Computed values

We ran HSE06 ΔSCF on r2SCAN geometries on the nearest metal to an H on metal at an O vacancy holding one H (charge +1) in amorphous mixed oxide of indium, gallium and zinc in the atomic proportions 3:1:1 (remark: not checked against measurements; a learned potential made the glass; without the cell's charged background, about 0.2 eV higher per unit of positive charge; some sites include a lasting rearrangement of the glass) and found that its ΔE_B(In 3d) relative to the In average in the defect-free film (minimum of 10 In sites) is -0.17 eV, its highest In 3d core-level shift among 10 In sites, relative to the mean In 3d binding energy of the defect-free film is 0.56 eV, its site-averaged indium 3d core-electron binding energy shift (ΔCEBE) for the 6 sites bonded to 4 oxygen and 1 hydrogen atoms, relative to the indium mean in the defect-free film is 0.22 eV and its site-averaged indium 3d core-electron binding energy shift (ΔCEBE) for the 4 sites bonded to 5 oxygen and 1 hydrogen atoms, relative to the indium mean in the defect-free film is 0.05 eV.

We ran r2SCAN meta-GGA on a Ga atom (bonded to 4 O; 3.57 Å from the defect) (the lower in coupling of 2 such) at an O vacancy (charge 0; the missing O was bonded to 2 In and 1 Zn; nearest metals In at 1.7 Å, In at 1.9 Å, Zn at 2.0 Å, Zn at 2.9 Å and Ga at 3.6 Å) in amorphous mixed oxide of indium, gallium and zinc in the atomic proportions 2:1:2 (remark: such values missed their lab check; a learned potential made the glass) and found that its C_Q (e²qQ/h) of ⁷¹Ga is -16.4 MHz and its quadrupole asymmetry parameter η is 0.85.

When an O atom (bonded to 1 In and 2 Ga; 3.25 Å from the defect) at an O vacancy holding one H (charge +1; as H on metal; the missing O was bonded to 3 In and 1 Ga; nearest metals Ga at 1.9 Å, In at 2.1 Å, In at 2.3 Å, In at 2.7 Å and In at 3.6 Å) in a-In-Ga-O (cation ratio In:Ga = 1:2) is calculated with r2SCAN meta-GGA (remark: not checked against measurements; a learned potential made the glass; without the cell's charged background, about 0.2 eV higher per unit of positive charge; with the core hole its sign may differ), the initial-state ΔBE(O 1s) vs. the O mean in the defect-free film is -0.07 eV and the O 1s binding energy shift without final-state effects, relative to the same atom in the absence of the defect is 0.10 eV.

When the O vacancy next to a Ti dopant on a Hf site (V_O–Ti_Hf) in monoclinic HfO₂ (on the O site with 3 Hf neighbours at a mean 2.08 Å, net spin 0 μB at charge +2 and 1 μB at charge +1) is calculated with r2SCAN meta-GGA, the configuration-coordinate difference ΔQ between the q = +2 and q = +1 equilibrium geometries is 1.87 amu^½ Å and the peak atomic displacement for the +2/+1 charge-state pair is 0.12 Å.

We ran HSE06 hybrid DFT on C on O's site in HfZrO4 (space group Pc) (on the O site with 2 Hf + 2 Zr neighbours at a mean 2.19 Å, and after taking an electron on the O site with 2 Hf + 2 Zr neighbours at a mean 2.19 Å, net spin 0 μB at charge +4 and 1 μB at charge +3, in a metastable form at charge +3) (remark: it has rearranged away from the named sites; such values missed their lab check) and found that its energy released on relaxing charge state +4 from the equilibrium geometry of charge state +3 to its own is 1.32 eV, its Huang–Rhys factor in charge state +4, starting from the geometry of charge state +3 is 51, its effective phonon energy at charge +4, +4/+3 configuration coordinate is 22 meV and its effective phonon energy at charge +3, +4/+3 configuration coordinate is 21 meV.

We ran r2SCAN meta-GGA on P substituting for Mo at the coincidence interface of tetragonal MoSi2(110) with N-terminated TiN(111) (substituting on the most open Mo site, one solute atom per 0.71 nm², matched at 4:9 surface cells, rotated by 0.1°, TiN strained by 0.9% and 0.6%) (remark: not checked against measurements; an idealized interface, with no sites tried inside the TiN) and found that its E_seg vs. substitutional solute in bulk MoSi₂ (E_seg < 0: segregation favored) is -2.15 eV.

We ran r2SCAN meta-GGA on an extra Ag atom in hydrogenated amorphous silicon carbonitride (SiCN:H) with 21% H (charge 0, mean over cells) (remark: the glass is a bond-switching model; charge or spin leaves the guest in some cells; the guest binds to a flaw of the glass in some cells) and found that its Bader charge on the silver (Ag) atom before migration is 0.15 e, its total magnetic moment in the initial state of migration is 1 μB, its Ag nearest-neighbor distance before migration is 1.94 Å and its initial-state strain energy of the glass matrix for migration is 0.43 eV.

We ran transition-state theory on HSE06-D3(BJ)//r2SCAN+rVV10 on the reaction WF6 → WF5* + F* (dissociative adsorption) on bare siloxane-terminated α-quartz SiO₂(0001) (1.44 nm² cell) (remark: r2SCAN+rVV10 missed its lab check on barriers; may be largely strain) and found that its log10 of the reaction rate per free site (s⁻¹) from the gas phase at 1 Torr and 100 °C is -32.3, its log10 of the reaction rate per free site (s⁻¹) from the gas phase at 1 Torr and 200 °C is -25.3, its log10 of the reaction rate per free site (s⁻¹) from the gas phase at 1 Torr and 300 °C is -20.7, its log10 of the reaction rate per free site (s⁻¹) from the gas phase at 1 Torr and 400 °C is -17.4, its decadic logarithm of the unimolecular rate constant (s⁻¹) for reaction of the adsorbed complex at 100 °C is -25.4 and its decadic logarithm of the unimolecular rate constant (s⁻¹) for reaction of the adsorbed complex at 200 °C is -17.6.